Calculated properties

triclinic GaBrI2 in P-1 (at 8 GPa) was studied in r²SCAN+D3(BJ), where its lowest q = 0 optical phonon frequency ν_opt (minus sign if imaginary) equals 46.02 1/cm.